According to r²SCAN+rVV10, TiAl3(001)/InSbS3(001), coincidence cell 2 (remark: this method failed a lab check: work of separation) has an interface separation energy of 1.93 J/m2.
At the r²SCAN+rVV10 level, Fm-3m SrF2(110) on Pa-3 PtP2(100), fit 2 shows an interface separation energy of 0.396 J/m2, a shortest interatomic distance across the interface of 1.64 Å and a dipole-induced potential shift at the interface of -1.55 eV.
At the r²SCAN+rVV10 level, VB2(10-11)/AlInAs2(100) [zincblende (110)] (remark: this method failed a lab check: work of separation) shows an interface separation energy of 1.53 J/m2.
According to r²SCAN+rVV10, ScVO4(110)/Na3As(10-10) has an interface separation energy of 0.588 J/m2, a shortest interatomic distance across the interface of 2.17 Å and a dipole-induced potential shift at the interface of 2.45 eV.